First-principles data

Ru3Ir intermetallic [Pmmn], (100) slab, slab thickness = 6.4 Å by HSE (remark: doubtful) -> density of states within about 0.2 eV of the Fermi energy 0.641 states/eV per atom
Au4In3Sn3 [P3m1], Pt substituting for Au (site 4 of 4), 8.33% Pt by BEEF-vdW -> density of states within about 0.4 eV of the Fermi energy 0.408 states/eV per atom
Li4Hf3TiRh4Pb4 [P-43m] by MACE-MPA-0+D3(BJ) (machine-learned potential) -> G_VRH 62.45 GPa, polycrystalline Young's modulus (Hill) 164.7 GPa, ω_max(Γ) of the simulation cell 427.6 1/cm, enthalpy of mixing ΔH_mix from the F-43m end members LiHfRhPb and LiTiRhPb 1.925 meV atom⁻¹, Poisson's ratio (Hill) 0.319, polycrystalline longitudinal elastic wave velocity vl 4.480 km/s
half-Heusler MgNiSb [F-43m], Ag substituting for Mg, 1 in 8 by BLYP (remark: doubtful: it includes the strain energy of another functional's geometry) -> substitution energy E_sub 1.5 eV
LiZrRhPb [F-43m], Sn substituting for Pb, 1 in 8 by r²SCAN -> a-axis length 6.514 Å, average of the 8 shortest interatomic distances from the doping site 2.791 Å, relative change in volume per atom -0.464 %
CoNi2Sn4 intermetallic [C2/m], (001) slab, slab thickness = 10.0 Å by HSEsol+SOC -> E_vac − EF 4.2 eV
CdZn3S2Se2 [P-4m2], neutral Cd interstitial, 32-atom cell, from the pure elements by PBEsol+D3 (remark: doubtful: it includes the strain energy of another functional's geometry) -> energy of formation 3.1 eV
HfZr3Se6Te2 [P3m1], bromine on the selenium site (Br_Se) (site 2 of 6), 1 of 18 replaced by optB88-vdW -> density of states within about 0.4 eV of the Fermi energy 0.267 states/eV per atom
Ba2AuZn3 intermetallic [Fmmm], neutral gold monovacancy (V_Au), 36-atom host supercell by BEEF-vdW -> density of states within about 0.4 eV of the Fermi energy 0.763 states/eV per atom
GeSbTe3 [P21/m], freestanding sheet, 1-layer by SOGGA -> E_vac − EF 4.8 eV
HfZrBiSb, (11-20) film, about 10 Å thick by GGA-PBEsol -> E_vac − EF 4.0 eV
Hf3Ru2Ir intermetallic [P4/mmm], neutral hafnium monovacancy (V_Hf) (next to 8 Ru), relative to the pure elements, supercell of 24 atoms by MACE-MPA-0 (machine-learned potential) -> energy of formation 3.7 eV
Ga2AsSb [P1] by r²SCAN -> a-axis length 4.174 Å, length of lattice vector b 7.216 Å, unit-cell edge length c 7.230 Å
CdHg2Se2Te(100) surface [Cmc21], slab thickness = 13.2 Å by vdW-DF2 -> calculated smallest direct gap 0.503 eV
In2Al9GeAs2Sb10 [Cm], well-separated dopants by HSE (remark: doubtful: it includes the strain energy of another functional's geometry) -> pair binding energy (negative = bound) 0.146 eV
AlGaS2Se [Cc] by GGA-PBEsol (remark: doubtful) -> effective mass of electrons 0.29 m_0
Sb2SSeTe [Cm] by rVV10 -> density of states within about 0.4 eV of the Fermi energy 0.098 states/eV per atom
SrGe2O5 [C2/c] by PBE0 -> calculated maximum gap around the Fermi energy 5.088 eV, calculated HOMO-LUMO gap 5.088 eV
In3Ga5Sb8 [P-4m2], neutral In vacancy (site 1 of 2), 32-atom cell, from the pure elements by r²SCAN (remark: doubtful) -> energy of formation 2.0 eV
Ta3W5 [Im-3m] by r2SCAN+SOC -> density of states within about 0.4 eV of the Fermi energy 0.537 states/eV per atom
U2Rh2In intermetallic [P4/mbm], (100) slab, slab thickness = 3.8 Å by GGA-PBEsol -> density of states within about 0.2 eV of the Fermi energy 2.503 states/eV per atom, spin polarization near EF 63.47 %, maximum site-projected spin moment 1.719 μB
Mg4HfAg5 intermetallic [P4/mmm], (101) slab, slab thickness = 12.5 Å by r2SCAN+SOC -> density of states within about 0.2 eV of the Fermi energy 0.437 states/eV per atom
manganese vanadium sulfide MnV2S6 [C2/m], freestanding sheet, 1-layer by r2SCAN+D3(BJ) (remark: doubtful: it includes the strain energy of another functional's geometry) -> ΔHf -0.8 eV per atom
hafnium germanide Hf3Ge2 [P4/mbm], cobalt on the hafnium site (Co_Hf) (4-fold site), 1 of 18 replaced by r2SCAN+rVV10 (remark: doubtful: it includes the strain energy of another functional's geometry) -> substitution energy E_sub 1.6 eV
La5Ag4Cu [P4/mmm], (101) surface, 14.5 Å film by BEEF-vdW -> E_vac − EF 3.4 eV
Ag2Al [C2/m], (100) surface, 9.9 Å film by r²SCAN -> density of states within about 0.2 eV of the Fermi energy 0.359 states/eV per atom
W3Mo2S5Se5 [Cm], sheet, 2 layers by HISS (remark: doubtful) -> valence band maximum below the vacuum level 5.6 eV
YZr11 intermetallic [P6/mmm] by GGA-PBEsol -> density of states within about 0.4 eV of the Fermi energy 1.264 states/eV per atom
TaPtAl intermetallic [F-43m] by M08-HX -> calculated maximum gap around the Fermi energy 3.749 eV, calculated HOMO-LUMO gap 3.749 eV
PdAu9Ag2 intermetallic [P4/mmm], neutral gold monovacancy (V_Au) (site 3 of 4), relative to the pure elements, supercell of 24 atoms by HSE (remark: doubtful: it includes the strain energy of another functional's geometry) -> energy of formation 0.6 eV
W4Mo4Cr intermetallic [Fmmm] by GGA-PBEsol -> density of states within about 0.2 eV of the Fermi energy 0.603 states/eV per atom
calcium palladium silicide Ca2Pd3Si [R-3m], arsenic on the silicon site (As_Si), 1 of 4 replaced by MS-PBEl -> density of states within about 0.4 eV of the Fermi energy 0.363 states/eV per atom